Computed values

formula & space group & method & remark & result \\
\hline
CdZn3SeTe3 & Amm2 & r2SCAN & - & volume 28.6 Å³/atom \\
tetragonal Ru2LiB2 & P4/mbm, No. 127 & HSE06 & - & theoretical band gap 0.00 eV \\
Mg2Sc2Ag3Zn & P-4m2 & HSE06 & - & density of states within about 0.2 eV of the Fermi level 0.534 states/eV per atom \\
cubic CaH2 & Fm-3m, No. 225 & r2SCAN & - & bulk modulus 46 GPa \\
tetragonal In5P2As3 & I-4m2, No. 119 & PET-OMAD-S (machine-learned potential) & - & bulk modulus 57 GPa \\
Sr4ZnAl & P4/mmm & r2SCAN & - & resistivity from phonons at 300 K (in the basal plane) 43.99 μΩ cm; resistivity from phonons at 300 K (along c) 40.07 μΩ cm; electron-phonon coupling constant λ 0.323; electrons' mean free path at 300 K 6.351 nm \\
RuAu3 & P-6m2 & AM05 & - & formation energy 0.29 eV/atom \\
orthorhombic CoW2Ti & Imm2, No. 44 & PBEsol & - & bulk modulus 229 GPa \\
monoclinic AlIn2Sb3 & Cm, No. 8 & optPBE-vdW & - & density of states within about 0.2 eV of the Fermi level 0.441 states/eV per atom \\
CaZrIr2 & P4/mmm & PBEsol & - & resistivity times mean free path, ρλ (along c) 11.26 10⁻¹⁶ Ω m²; Poisson's ratio (Hill average) 0.312; longitudinal speed of sound in a polycrystal 4.202 km/s; transverse speed of sound in a polycrystal 2.194 km/s; elastic Debye temperature 276.9 K \\
cubic AgCuSrBa & F-43m, No. 216 & PET-OMat-S (machine-learned potential) & without LO-TO splitting & highest zone-center phonon 103 cm-1 \\
Rb2Cs2ThO4 & C2/m & r2SCAN & without LO-TO splitting & highest zone-center phonon 501 cm-1 \\